First-principles data

formula & symmetry & theory & remark & highest zone-center phonon [cm⁻¹] \\
\hline
NbHfCN & P3m1, #156 & SevenNet-l3i5 (machine-learned potential) & without LO-TO splitting & 798 \\